Relaxed structures from a DFT study of Zn on Ga's site at the threading edge (a-type) dislocation in GaN (P63mc)

They can include metastable forms and reference structures, such as a clean host or a free molecule. Learned potentials proposed many of the starting structures, and made any amorphous part.

The defect in the dipole's cell (Ga339N340Zn, charge -1), relaxed in r2SCAN:
680
Lattice="27.1054 0 -0.0001 1.511 27.6512 -0.0001 0 0 10.3674" pbc="T T T"
Ga 16.189 1.611 -0.001
Ga 22.86 1.604 -0.001
Ga 12.82 1.768 0.001
Ga 26.246 1.752 0
Ga 2.554 1.933 0
Ga 9.428 1.944 0.001
Ga 17.882 4.292 -0.001
Ga 4.122 4.733 0.002
Ga 7.867 4.751 0.003
Ga 19.522 7.015 0
Ga 22.719 7.037 -0.001
Ga 16.334 7.077 0
Ga 10.043 7.401 -0.001
Ga 17.974 9.81 0.003
Ga 21.073 9.776 0.002
Ga 14.912 9.947 0.003
Ga 24.165 9.852 0.003
Ga 27.195 10.045 0.002
Ga 11.896 10.132 0.003
Ga 19.519 12.549 0.002
Ga 22.579 12.567 0.001
Ga 16.499 12.7 0.001
Ga 25.588 12.765 0
Ga 13.502 12.897 0.002
Ga 1.443 13.058 0
Ga 10.528 13.126 0.003
Ga 4.452 13.267 0.001
Ga 7.515 13.287 0.002
Ga 15.079 15.665 0.001
Ga 12.083 15.865 0.003
Ga 2.894 15.975 0.003
Ga 9.048 16.016 0.005
Ga 5.969 16.057 0.004
Ga 13.704 18.607 0.001
Ga 1.269 18.685 0.002
Ga 10.625 18.748 0.005
Ga 4.376 18.796 0.003
Ga 7.507 18.816 0.004
Zn 18.852 21.138 0.001
Ga 12.336 21.447 0
Ga 9.115 21.542 0.001
Ga 5.89 21.558 0.001
Ga 10.812 24.226 0
Ga 7.506 24.284 0
Ga 15.943 26.66 0.001
Ga 26.136 26.663 0
Ga 2.44 26.84 0
Ga 12.557 26.835 0.001
Ga 5.834 26.992 -0.001
Ga 9.177 26.99 0
N 17.977 9.817 1.948
N 21.078 9.78 1.946
N 24.171 9.858 1.946
N 11.877 10.145 1.949
N 27.212 10.053 1.945
N 3.035 10.376 1.927
N 8.942 10.419 1.928
N 5.988 10.651 1.904
N 19.526 12.562 1.937
N 22.574 12.581 1.936
N 16.503 12.707 1.943
N 25.583 12.774 1.939
N 13.507 12.915 1.947
N 1.436 13.067 1.939
N 10.532 13.136 1.942
N 4.438 13.294 1.933
N 7.526 13.315 1.934
N 21.038 15.293 1.917
N 18.047 15.432 1.931
N 24.024 15.469 1.927
N 15.081 15.682 1.945
N 26.975 15.782 1.939
N 12.086 15.88 1.946
N 2.886 15.99 1.941
N 9.056 16.032 1.944
N 5.969 16.069 1.943
N 19.574 18.111 1.899
N 22.489 18.124 1.9
N 16.688 18.44 1.942
N 25.366 18.497 1.933
N 13.681 18.621 1.945
N 1.286 18.695 1.942
N 4.383 18.802 1.947
N 7.509 18.821 1.949
N 10.62 18.758 1.948
N 23.466 21.175 1.92
N 26.58 21.342 1.944
N 19.522 1.534 1.964
N 16.192 1.59 1.966
N 22.859 1.578 1.965
N 12.816 1.749 1.966
N 26.251 1.727 1.965
N 2.56 1.91 1.968
N 9.421 1.926 1.969
N 5.994 2.087 1.975
N 17.881 4.28 1.961
N 21.165 4.266 1.961
N 24.474 4.337 1.962
N 14.586 4.373 1.963
N 0.731 4.495 1.965
N 11.241 4.537 1.967
N 4.168 4.707 1.974
N 7.817 4.727 1.975
N 19.524 7.011 1.955
N 22.734 7.032 1.955
N 16.322 7.076 1.957
N 25.956 7.145 1.956
N 13.12 7.214 1.959
N 2.093 7.36 1.954
N 9.891 7.413 1.956
N 5.211 7.796 1.954
N 6.78 7.807 1.955
N 14.906 9.956 1.95
N 18.567 21.163 2
N 15.481 21.3 1.95
N 12.309 21.449 1.954
N 2.678 21.484 1.951
N 9.11 21.538 1.955
N 5.897 21.551 1.954
N 21.035 23.643 1.98
N 17.508 23.893 1.968
N 24.558 23.9 1.963
N 14.134 24.063 1.96
N 27.955 24.081 1.959
N 4.197 24.223 1.96
N 10.806 24.211 1.961
N 7.505 24.269 1.961
N 19.351 26.464 1.968
N 22.718 26.466 1.97
N 15.936 26.642 1.967
N 26.142 26.638 1.964
N 2.443 26.814 1.963
N 12.552 26.816 1.965
N 5.83 26.968 1.967
N 9.178 26.968 1.967
Ga 19.902 19.953 2.463
Ga 22.131 19.953 2.481
Ga 17.851 0.669 2.59
Ga 21.192 0.67 2.591
Ga 14.472 0.825 2.594
Ga 24.584 0.822 2.592
Ga 0.887 0.999 2.594
Ga 11.086 1.002 2.595
Ga 4.307 1.17 2.592
Ga 7.681 1.171 2.592
Ga 16.217 3.436 2.593
Ga 19.52 3.379 2.593
Ga 22.83 3.422 2.593
Ga 12.881 3.588 2.594
Ga 26.185 3.564 2.593
Ga 2.482 3.75 2.598
Ga 9.499 3.768 2.598
Ga 5.995 3.965 2.599
Ga 17.908 6.123 2.594
Ga 21.134 6.107 2.594
Ga 14.686 6.217 2.594
Ga 24.373 6.177 2.593
Ga 0.528 6.332 2.593
Ga 11.45 6.378 2.594
Ga 3.818 6.531 2.594
Ga 8.175 6.553 2.596
Ga 16.402 8.918 2.597
Ga 19.519 8.85 2.596
Ga 22.649 8.87 2.596
Ga 25.757 8.981 2.597
Ga 13.324 9.059 2.598
Ga 1.7 9.187 2.599
Ga 10.291 9.247 2.6
Ga 4.611 9.553 2.593
Ga 7.378 9.57 2.593
Ga 21.056 11.611 2.593
Ga 17.979 11.652 2.595
Ga 24.13 11.692 2.594
Ga 14.946 11.802 2.596
Ga 27.152 11.897 2.593
Ga 11.947 11.998 2.596
Ga 3.007 12.198 2.594
Ga 8.973 12.242 2.595
Ga 5.988 12.407 2.595
Ga 19.511 14.384 2.589
Ga 22.572 14.402 2.588
Ga 16.502 14.545 2.591
Ga 25.581 14.608 2.589
Ga 13.526 14.767 2.594
Ga 1.437 14.9 2.592
Ga 10.53 14.97 2.595
Ga 4.446 15.099 2.596
Ga 7.507 15.12 2.597
Ga 21.03 17.098 2.566
Ga 18.06 17.26 2.58
Ga 24.01 17.291 2.58
Ga 15.133 17.535 2.591
Ga 26.934 17.62 2.589
Ga 12.117 17.72 2.593
Ga 2.86 17.814 2.594
Ga 5.952 17.891 2.595
Ga 9.053 17.857 2.595
Ga 16.986 20.27 2.594
Ga 25.075 20.314 2.579
Ga 13.86 20.455 2.585
Ga 28.218 20.519 2.585
Ga 4.305 20.629 2.59
Ga 10.692 20.589 2.591
Ga 7.503 20.651 2.591
Ga 19.145 22.893 2.6
Ga 22.893 22.929 2.58
Ga 15.769 23.114 2.579
Ga 26.311 23.155 2.581
Ga 2.559 23.311 2.586
Ga 12.437 23.278 2.587
Ga 5.863 23.384 2.589
Ga 9.145 23.372 2.59
Ga 21.03 25.537 2.585
Ga 17.599 25.715 2.589
Ga 24.469 25.728 2.588
Ga 14.208 25.893 2.591
Ga 27.882 25.91 2.589
Ga 4.166 26.062 2.59
Ga 7.506 26.11 2.591
Ga 10.838 26.051 2.591
N 17.912 6.128 4.548
N 21.128 6.114 4.547
N 14.71 6.217 4.547
N 24.349 6.182 4.546
N 0.448 6.323 4.543
N 11.533 6.365 4.545
N 3.562 6.49 4.524
N 8.437 6.51 4.525
N 19.516 8.843 4.54
N 16.403 8.907 4.541
N 22.644 8.863 4.539
N 13.341 9.042 4.54
N 25.742 8.969 4.537
N 1.663 9.166 4.534
N 10.332 9.223 4.537
N 4.539 9.538 4.505
N 7.453 9.555 4.506
N 17.968 11.632 4.534
N 21.056 11.595 4.533
N 24.14 11.673 4.532
N 14.939 11.783 4.538
N 27.159 11.88 4.534
N 11.942 11.977 4.539
N 3.004 12.192 4.526
N 8.979 12.234 4.528
N 5.989 12.371 4.515
N 19.499 14.35 4.52
N 22.588 14.37 4.519
N 16.494 14.528 4.531
N 25.591 14.595 4.528
N 13.515 14.744 4.539
N 1.445 14.888 4.532
N 10.522 14.957 4.536
N 4.453 15.082 4.53
N 7.5 15.103 4.532
N 21.036 17.015 4.484
N 18.086 17.247 4.512
N 23.994 17.285 4.508
N 15.144 17.513 4.536
N 26.922 17.609 4.532
N 12.118 17.707 4.541
N 2.856 17.805 4.537
N 9.048 17.847 4.54
N 5.948 17.884 4.539
N 20.252 19.858 4.534
N 21.82 19.868 4.531
N 24.939 20.302 4.536
N 13.899 20.449 4.547
N 28.179 20.52 4.544
N 4.293 20.633 4.545
N 10.699 20.589 4.547
N 7.5 20.654 4.547
N 17.846 0.699 4.559
N 21.197 0.702 4.558
N 14.47 0.853 4.558
N 24.585 0.853 4.556
N 0.887 1.029 4.558
N 11.084 1.028 4.559
N 4.312 1.204 4.563
N 7.675 1.204 4.563
N 19.52 3.398 4.554
N 22.829 3.444 4.554
N 16.217 3.455 4.554
N 12.888 3.604 4.556
N 26.178 3.585 4.554
N 2.47 3.765 4.562
N 9.512 3.78 4.563
N 5.995 4.026 4.575
N 17.122 20.245 4.561
N 19.211 22.949 4.579
N 22.862 22.959 4.554
N 15.782 23.13 4.552
N 26.298 23.171 4.551
N 2.554 23.33 4.551
N 12.438 23.293 4.553
N 5.861 23.4 4.551
N 9.143 23.386 4.552
N 21.034 25.585 4.563
N 17.603 25.744 4.558
N 24.468 25.757 4.556
N 14.207 25.919 4.556
N 27.882 25.94 4.554
N 4.169 26.091 4.556
N 7.504 26.133 4.556
N 10.833 26.077 4.557
Ga 4.885 7.714 5.088
Ga 7.111 7.73 5.09
Ga 16.19 1.61 5.183
Ga 19.52 1.552 5.183
Ga 22.859 1.602 5.183
Ga 12.821 1.767 5.185
Ga 26.246 1.752 5.184
Ga 2.554 1.933 5.184
Ga 9.428 1.944 5.185
Ga 5.995 2.119 5.181
Ga 17.882 4.292 5.183
Ga 21.162 4.28 5.183
Ga 14.593 4.385 5.182
Ga 24.465 4.353 5.181
Ga 0.71 4.508 5.179
Ga 11.264 4.544 5.18
Ga 4.121 4.733 5.186
Ga 7.867 4.751 5.187
Ga 19.522 7.015 5.184
Ga 22.719 7.037 5.183
Ga 16.334 7.077 5.183
Ga 25.91 7.147 5.181
Ga 13.168 7.211 5.181
Ga 1.946 7.352 5.182
Ga 10.043 7.401 5.183
Ga 17.974 9.811 5.186
Ga 21.073 9.776 5.186
Ga 14.912 9.948 5.187
Ga 24.165 9.853 5.186
Ga 27.194 10.046 5.186
Ga 11.896 10.132 5.187
Ga 3.012 10.376 5.182
Ga 8.969 10.417 5.183
Ga 5.99 10.575 5.171
Ga 19.519 12.55 5.185
Ga 22.578 12.57 5.185
Ga 16.498 12.7 5.185
Ga 25.587 12.767 5.184
Ga 13.502 12.899 5.186
Ga 1.443 13.059 5.184
Ga 10.528 13.126 5.187
Ga 4.451 13.267 5.185
Ga 7.515 13.287 5.186
Ga 21.037 15.265 5.179
Ga 18.055 15.433 5.182
Ga 24.017 15.469 5.18
Ga 15.081 15.668 5.185
Ga 26.978 15.769 5.182
Ga 12.083 15.866 5.188
Ga 2.894 15.975 5.187
Ga 9.048 16.016 5.189
Ga 5.969 16.057 5.188
Ga 19.65 18.108 5.179
Ga 22.413 18.112 5.17
Ga 16.735 18.417 5.189
Ga 25.323 18.479 5.182
Ga 13.705 18.607 5.189
Ga 1.267 18.684 5.186
Ga 10.626 18.748 5.189
Ga 4.376 18.796 5.187
Ga 7.507 18.816 5.188
Ga 18.857 21.108 5.19
Ga 23.205 21.134 5.174
Ga 15.578 21.284 5.185
Ga 26.495 21.332 5.178
Ga 12.342 21.446 5.184
Ga 2.651 21.488 5.182
Ga 9.118 21.541 5.185
Ga 5.891 21.557 5.184
Ga 21.027 23.699 5.189
Ga 17.529 23.893 5.191
Ga 24.538 23.911 5.184
Ga 14.15 24.072 5.183
Ga 27.943 24.099 5.181
Ga 4.194 24.242 5.182
Ga 10.812 24.225 5.183
Ga 7.506 24.283 5.184
Ga 19.346 26.489 5.183
Ga 22.717 26.493 5.181
Ga 15.943 26.658 5.185
Ga 26.136 26.663 5.184
Ga 2.44 26.84 5.183
Ga 12.557 26.835 5.185
Ga 5.834 26.991 5.183
Ga 9.177 26.989 5.183
N 19.522 1.533 7.148
N 16.192 1.589 7.15
N 22.86 1.578 7.148
N 12.816 1.749 7.15
N 26.251 1.728 7.148
N 17.881 4.28 7.145
N 21.165 4.266 7.144
N 24.474 4.337 7.145
N 14.586 4.373 7.147
N 0.731 4.495 7.148
N 19.524 7.011 7.139
N 22.734 7.032 7.139
N 16.322 7.076 7.14
N 25.956 7.145 7.14
N 13.12 7.214 7.142
N 2.093 7.361 7.138
N 9.891 7.413 7.14
N 5.211 7.796 7.138
N 6.78 7.807 7.139
N 17.977 9.817 7.132
N 21.078 9.78 7.13
N 24.171 9.859 7.13
N 14.906 9.956 7.134
N 11.877 10.145 7.132
N 27.212 10.053 7.128
N 3.036 10.376 7.11
N 8.942 10.419 7.112
N 5.988 10.651 7.088
N 19.526 12.562 7.121
N 22.573 12.582 7.119
N 16.503 12.707 7.127
N 25.583 12.774 7.123
N 13.507 12.915 7.131
N 1.437 13.067 7.122
N 10.532 13.136 7.126
N 4.438 13.294 7.116
N 7.526 13.315 7.117
N 21.037 15.295 7.099
N 18.048 15.432 7.114
N 24.024 15.469 7.111
N 15.081 15.682 7.128
N 26.975 15.782 7.123
N 12.086 15.88 7.13
N 2.887 15.99 7.125
N 9.057 16.032 7.128
N 5.969 16.069 7.127
N 19.574 18.118 7.091
N 22.489 18.122 7.078
N 16.688 18.432 7.119
N 25.367 18.497 7.117
N 13.683 18.621 7.13
N 1.286 18.695 7.126
N 4.383 18.801 7.13
N 7.509 18.821 7.132
N 10.621 18.757 7.132
N 18.584 21.156 7.12
N 23.478 21.179 7.099
N 15.482 21.302 7.129
N 26.584 21.342 7.127
N 12.31 21.448 7.136
N 2.679 21.484 7.134
N 9.111 21.538 7.138
N 5.897 21.551 7.137
N 17.501 23.889 7.149
N 24.562 23.902 7.148
N 14.133 24.063 7.144
N 27.956 24.081 7.142
N 4.198 24.223 7.144
N 10.806 24.211 7.145
N 7.505 24.269 7.145
N 15.937 26.641 7.149
N 26.143 26.639 7.148
N 2.443 26.814 7.147
N 12.552 26.816 7.148
N 2.56 1.91 7.151
N 9.421 1.926 7.153
N 5.994 2.087 7.159
N 11.241 4.536 7.15
N 4.168 4.707 7.157
N 7.817 4.726 7.159
N 21.05 23.646 7.158
N 19.351 26.461 7.154
N 22.719 26.467 7.151
N 5.83 26.968 7.15
N 9.178 26.968 7.151
Ga 19.912 19.949 7.724
Ga 22.142 19.955 7.655
Ga 17.85 0.668 7.776
Ga 21.193 0.671 7.775
Ga 14.472 0.825 7.778
Ga 24.584 0.823 7.776
Ga 0.887 0.999 7.777
Ga 11.086 1.002 7.779
Ga 4.307 1.17 7.775
Ga 7.681 1.171 7.776
Ga 16.217 3.436 7.777
Ga 19.52 3.379 7.777
Ga 22.831 3.423 7.776
Ga 12.881 3.587 7.778
Ga 26.185 3.564 7.777
Ga 2.482 3.75 7.781
Ga 9.499 3.768 7.782
Ga 5.995 3.966 7.782
Ga 17.908 6.123 7.778
Ga 21.134 6.107 7.777
Ga 14.686 6.217 7.778
Ga 24.373 6.177 7.777
Ga 0.528 6.332 7.776
Ga 11.45 6.377 7.777
Ga 3.818 6.531 7.778
Ga 8.175 6.553 7.78
Ga 16.402 8.918 7.781
Ga 19.519 8.85 7.779
Ga 22.649 8.87 7.779
Ga 25.757 8.982 7.781
Ga 13.324 9.059 7.782
Ga 1.7 9.187 7.782
Ga 10.291 9.247 7.783
Ga 4.611 9.553 7.776
Ga 7.378 9.57 7.776
Ga 21.056 11.611 7.777
Ga 17.98 11.653 7.779
Ga 24.13 11.692 7.778
Ga 14.947 11.802 7.78
Ga 27.151 11.897 7.777
Ga 11.947 11.998 7.779
Ga 3.007 12.198 7.778
Ga 8.973 12.242 7.779
Ga 5.988 12.407 7.779
Ga 19.512 14.384 7.773
Ga 22.572 14.403 7.772
Ga 16.502 14.545 7.776
Ga 25.581 14.607 7.773
Ga 13.526 14.766 7.778
Ga 1.437 14.9 7.776
Ga 10.531 14.97 7.779
Ga 4.446 15.099 7.78
Ga 7.507 15.12 7.781
Ga 21.033 17.099 7.757
Ga 18.061 17.258 7.772
Ga 24.011 17.291 7.764
Ga 15.133 17.532 7.779
Ga 26.935 17.62 7.774
Ga 12.118 17.72 7.778
Ga 2.86 17.814 7.777
Ga 5.952 17.891 7.779
Ga 9.053 17.857 7.779
Ga 16.974 20.259 7.786
Ga 25.081 20.314 7.766
Ga 13.859 20.455 7.775
Ga 28.221 20.519 7.769
Ga 4.306 20.629 7.773
Ga 10.692 20.589 7.774
Ga 7.504 20.651 7.775
Ga 19.155 22.913 7.797
Ga 22.899 22.928 7.771
Ga 15.765 23.115 7.773
Ga 26.312 23.156 7.765
Ga 2.559 23.311 7.77
Ga 12.436 23.278 7.772
Ga 5.863 23.384 7.773
Ga 9.145 23.371 7.774
Ga 21.035 25.539 7.776
Ga 17.597 25.713 7.78
Ga 24.47 25.729 7.773
Ga 14.208 25.893 7.775
Ga 27.883 25.91 7.773
Ga 4.166 26.062 7.774
Ga 7.506 26.11 7.774
Ga 10.838 26.051 7.775
N 17.846 0.703 9.742
N 21.201 0.707 9.742
N 14.468 0.856 9.741
N 24.586 0.853 9.74
N 0.887 1.029 9.742
N 11.084 1.029 9.743
N 4.312 1.204 9.746
N 7.675 1.204 9.747
N 19.52 3.399 9.738
N 22.831 3.446 9.737
N 16.217 3.456 9.738
N 12.887 3.605 9.739
N 26.178 3.585 9.738
N 2.47 3.765 9.745
N 9.512 3.78 9.747
N 17.912 6.128 9.731
N 21.128 6.115 9.731
N 14.71 6.217 9.731
N 24.35 6.183 9.729
N 0.448 6.323 9.726
N 11.533 6.365 9.728
N 3.562 6.49 9.707
N 8.437 6.51 9.709
N 19.516 8.843 9.724
N 16.403 8.906 9.724
N 22.644 8.863 9.723
N 13.341 9.042 9.724
N 25.742 8.968 9.721
N 1.663 9.166 9.718
N 10.332 9.223 9.72
N 4.539 9.538 9.688
N 7.453 9.555 9.69
N 17.968 11.631 9.718
N 21.056 11.594 9.716
N 24.141 11.672 9.716
N 14.939 11.783 9.722
N 27.16 11.879 9.718
N 11.941 11.975 9.723
N 3.004 12.191 9.709
N 8.978 12.234 9.712
N 5.989 12.371 9.699
N 19.499 14.348 9.704
N 22.59 14.366 9.703
N 16.496 14.528 9.715
N 25.595 14.591 9.711
N 13.513 14.74 9.722
N 1.446 14.887 9.715
N 10.521 14.956 9.72
N 4.453 15.081 9.714
N 7.5 15.102 9.716
N 21.043 17.006 9.671
N 18.089 17.251 9.7
N 24.005 17.276 9.692
N 15.137 17.502 9.722
N 26.927 17.608 9.716
N 12.114 17.706 9.725
N 2.858 17.805 9.72
N 9.047 17.847 9.724
N 5.948 17.884 9.722
N 20.3 19.85 9.716
N 21.864 19.841 9.693
N 17.06 20.215 9.712
N 24.948 20.303 9.721
N 13.882 20.451 9.732
N 28.181 20.52 9.727
N 4.293 20.633 9.729
N 10.694 20.589 9.731
N 7.499 20.654 9.73
N 19.231 23.038 9.726
N 22.861 22.958 9.742
N 15.785 23.13 9.741
N 26.299 23.171 9.735
N 2.555 23.33 9.735
N 12.437 23.295 9.737
N 5.861 23.401 9.735
N 9.143 23.387 9.736
N 21.046 25.602 9.749
N 17.595 25.755 9.745
N 24.47 25.758 9.74
N 14.205 25.92 9.74
N 27.883 25.94 9.738
N 4.169 26.091 9.74
N 7.504 26.134 9.74
N 10.832 26.078 9.741
N 5.995 4.026 9.759
Ga 4.885 7.714 10.272
Ga 7.111 7.73 10.274
Ga 19.658 18.128 10.349
Ga 19.521 1.552 10.366
Ga 5.995 2.119 10.365
Ga 21.162 4.28 10.366
Ga 14.593 4.385 10.365
Ga 24.465 4.354 10.365
Ga 0.71 4.508 10.363
Ga 11.263 4.545 10.363
Ga 25.91 7.146 10.365
Ga 13.167 7.211 10.365
Ga 1.946 7.351 10.365
Ga 3.012 10.376 10.365
Ga 8.969 10.417 10.366
Ga 5.99 10.575 10.354
Ga 21.038 15.261 10.364
Ga 18.057 15.438 10.365
Ga 24.02 15.464 10.363
Ga 26.979 15.769 10.366
Ga 22.425 18.102 10.353
Ga 16.728 18.427 10.365
Ga 25.327 18.479 10.365
Ga 23.202 21.125 10.355
Ga 15.583 21.274 10.362
Ga 26.497 21.333 10.361
Ga 2.652 21.489 10.366
Ga 21.004 23.704 10.363
Ga 17.555 23.887 10.366
Ga 24.534 23.909 10.365
Ga 14.155 24.071 10.366
Ga 27.943 24.099 10.365
Ga 4.194 24.242 10.366
Ga 19.346 26.489 10.361
Ga 22.719 26.498 10.365
